First-principles data

When the neutral point defect v_N (site 2 of 2) in Sc2N (#166) (24-atom cell) is calculated with r²SCAN+rVV10, the DOS near E_F (about ±0.4 eV) is 0.859 states/eV per atom. We ran OFR2 on the neutral point defect Cu_Pt in Pt2Cu5Ge (#55) (32-atom cell) and found that its DOS near E_F (about ±0.4 eV) is 0.341 states/eV per atom. We ran r²SCAN on a neutral O vacancy (6-fold site) in orthorhombic La2CoO4 (Cmce) (28-atom cell) and found that its DOS near E_F (about ±0.4 eV) is 0.141 states/eV per atom, its spin polarisation near the Fermi level is -73.53 %, its net μ_spin per cell is 9.937 Bohr magnetons and its maximum atom-resolved spin moment is 2.519 Bohr magnetons. We ran r²SCAN on the neutral point defect B_i in CrNi3Te4 (#215) (32-atom cell) and found that its DOS near E_F (about ±0.4 eV) is 0.610 states/eV per atom, its spin polarisation near the Fermi level is -1.92 %, its net μ_spin per cell is 3.006 Bohr magnetons and its maximum atom-resolved spin moment is 2.164 Bohr magnetons. When the point defect Sn_Al in Cu3AlTe4 (#215) (1 in 4) is calculated with r²SCAN, the DOS near E_F (about ±0.4 eV) is 0.483 states/eV per atom. When InGa3N2As2 (Cmm2) is calculated with GGA-PBEsol, the DOS near E_F (about ±0.4 eV) is 0.152 states/eV per atom. When TiTaSe4 (#12) is calculated with r²SCAN-L, the DOS near E_F (about ±0.4 eV) is 0.401 states/eV per atom. When AgIn6Au5Sn3 (P1) is calculated with r²SCAN+D3(BJ)-ATM, the DOS near E_F (about ±0.4 eV) is 0.334 states/eV per atom.